We ran rev-vdW-DF2//r2SCAN+rVV10 on the reaction O-AlEt2* + NH3 → O-AlEt(NH2)* + C2H6 (co-reactant's ligand exchange; following O-H* + AlEt3 → O-AlEt2* + C2H6; the grafted Al is bonded to one O and one OH of the surface) on SiO<sub>2</sub>(101) surface (α-cristobalite) bearing 4.9 OH/nm² as single silanols (slab model with a 1.63 nm² lateral cell) (remark: not checked against measurements) and found that its ΔE<sub>ads</sub> before reaction (negative if bound) is -0.99 eV, its net reaction energy including product desorption, from separated reactants to separated products is -0.58 eV, its reaction energy for the lowest-energy site found, between separated reactants and separated products is -1.30 eV, its energy change from separated reactants to products still adsorbed on the surface is -0.83 eV and its product desorption energy is 0.25 eV.